Calculated properties

| Crystal | Case | Theory | Remark | Absolute electrostatic potential energy difference between the vacuum regions on either side of the slab [eV] | Change in ionization potential relative to the bare film (from the bulk VBM, averaged over both surfaces) [eV] |
|---|---|---|---|---|---|
| unsupported 6-cation-layer ZrO$_2$ (100) slab cleaved from the monoclinic P21/c phase | NH$_3$ uptake: 2 per 28 Å² per face | HSE06 on r²SCAN+rVV10 geometries | not checked against measurements; sensitive to the arrangement of H | 0.00 | -3.38 |
| a free-standing (010) film of 6 cation layers cut from antipolar orthorhombic (Pbca) HfO2 | indexed on a 10.0 × 5.2 × 5.0 Å cell, with 5 H2O taken up on each face per 50 Å² cell | r²SCAN+rVV10 | not checked against measurements; some molecules are loosely bound and turn easily; sensitive to the arrangement of H | 0.00 | -3.34 |
| unsupported 8-cation-layer Hf$_{0.5}$Zr$_{0.5}$O$_2$ (011) slab cleaved from the monoclinic P21/c phase | hafnium and zirconium occupying alternate planes, 2 H$_2$O added to each face of the 38 Å² cell | r²SCAN+rVV10 | not checked against measurements; sensitive to the arrangement of H | 0.12 | 0.46 |